Q: What does HSE give for Lu incorporated on the Hf sublattice in polar orthorhombic HfO$_{2}$ (Pca2$_{1}$, orthorhombic) (charge 0, spin 1/2, about C1 symmetry, nucleus: Hf with 7 O at 2.03 to 2.24 Å, 2.24 Å from the atom with the most spin) (remark: a lower, rearranged state exists; the defect's images may have set the spin's place; the electron may be partly the host's own; the isotropic part lacks core polarization)?
A: The isotropic hyperfine coupling constant of ¹⁷⁷Hf is -7.94 MHz and the axial part (A∥ − A$_{iso}$)/2 of the ¹⁷⁷Hf hyperfine tensor is 0.39 MHz.